Calculated properties

formula & system & functional & remark & calculated lowest direct bandgap [eV] \\
\hline
Sr2Sb2Te & (101) film, about 12 Å thick (on the ordered crystal's own axes) & HSE06 hybrid DFT & doubtful & 0.406 \\